Simulation summary

* NiAl2, (100) thin film, ~8 Å slab cut parallel to {100} of the tetragonal parent structure, with Ga occupying the outermost Al sites: HLE17 work function 5.12 eV